{"compound": "Ru₂AgNiAl₄", "space_group": "P4mm, tetragonal", "method": "PBEsol", "frequency of the lowest Γ-point optical mode (negative values denote imaginary frequencies) [cm^-1]": 75.65}
{"compound": "HgAlN₃O₆", "space_group": "R3, rhombohedral", "method": "MACE-MPA-0 (machine-learned potential)", "frequency of the lowest Γ-point optical mode (negative values denote imaginary frequencies) [cm^-1]": 25.91}
{"compound": "LiC₂N₃", "space_group": "Cmcm, orthorhombic", "method": "rVV10", "frequency of the lowest Γ-point optical mode (negative values denote imaginary frequencies) [cm^-1]": 41.32}
{"compound": "Zr₃Pt₃Ge₂Si", "space_group": "P-62m, hexagonal", "method": "MACE-MPA-0 (machine-learned potential)", "frequency of the lowest Γ-point optical mode (negative values denote imaginary frequencies) [cm^-1]": 48.39}
{"compound": "CdMnTe2", "space_group": "R3m", "method": "r2SCAN", "remark": "not the ground state", "frequency of the lowest Γ-point optical mode (negative values denote imaginary frequencies) [cm^-1]": 33.45}
{"compound": "C₄H₄O₂", "space_group": "P-1, triclinic", "system": "at 2 GPa", "method": "HSE06+D3", "frequency of the lowest Γ-point optical mode (negative values denote imaginary frequencies) [cm^-1]": 83.25}
{"compound": "C2H8FN4O4P", "space_group": "Cc", "system": "at 3 GPa", "method": "r2SCAN+D3(BJ)", "frequency of the lowest Γ-point optical mode (negative values denote imaginary frequencies) [cm^-1]": 36.95}
{"compound": "C₄H₃Cl₂NS", "space_group": "P2₁/c, monoclinic", "system": "at 6 GPa", "method": "HSE06+D3(BJ)", "frequency of the lowest Γ-point optical mode (negative values denote imaginary frequencies) [cm^-1]": 28.53}
{"compound": "VRuFe₂", "space_group": "P4/mmm, tetragonal", "method": "PBEsol", "frequency of the lowest Γ-point optical mode (negative values denote imaginary frequencies) [cm^-1]": 179.6}
{"compound": "TaCo₄Ge₅", "space_group": "P4/mmm, tetragonal", "method": "PET-OMat-S (machine-learned potential)", "frequency of the lowest Γ-point optical mode (negative values denote imaginary frequencies) [cm^-1]": 27.50}
{"compound": "Pb₂AlTaO₆", "space_group": "P4/mmm, tetragonal", "method": "LDA", "frequency of the lowest Γ-point optical mode (negative values denote imaginary frequencies) [cm^-1]": 60.39}
{"compound": "Nb₂RuMo", "space_group": "P4/mmm, tetragonal", "method": "PET-OMat-S (machine-learned potential)", "frequency of the lowest Γ-point optical mode (negative values denote imaginary frequencies) [cm^-1]": 122.7}
{"compound": "In5Ga3As8", "space_group": "Pm", "method": "SevenNet-l3i5 (machine-learned potential)", "frequency of the lowest Γ-point optical mode (negative values denote imaginary frequencies) [cm^-1]": 45.47}
{"compound": "CoAg₂Cu₃Sn₆", "space_group": "P3m1, trigonal", "method": "MACE-MPA-0 (machine-learned potential)", "frequency of the lowest Γ-point optical mode (negative values denote imaginary frequencies) [cm^-1]": 37.56}
{"compound": "Sr₂ZrBiO₆", "space_group": "P2₁/c, monoclinic", "method": "MACE-MPA-0 (machine-learned potential)", "frequency of the lowest Γ-point optical mode (negative values denote imaginary frequencies) [cm^-1]": 57.66}
{"compound": "BaAl₂B₂O₇", "space_group": "Cmcm, orthorhombic", "method": "SevenNet-l3i5 (machine-learned potential)", "frequency of the lowest Γ-point optical mode (negative values denote imaginary frequencies) [cm^-1]": 71.76}